| compound | symmetry | case | method | remark | Ta site-projected magnetic moment inside the PAW augmentation sphere, defect charge +2 [Bohr magnetons] |
|---|---|---|---|---|---|
| WO₃ | P2₁/c | Ta dopant on a W site | r²SCAN | the spin is unsure; this charge state isn't settled | -0.02 |